DFT (PBEsol) run on Cd3InGaO6 (space group R3m) finished: shear modulus (Hill average) = 25.75 GPa, Young's modulus (Hill average) = 72.50 GPa, elastic constant C11 = 160.4 GPa, elastic constant C12 = 108.6 GPa, elastic constant C13 = 109.2 GPa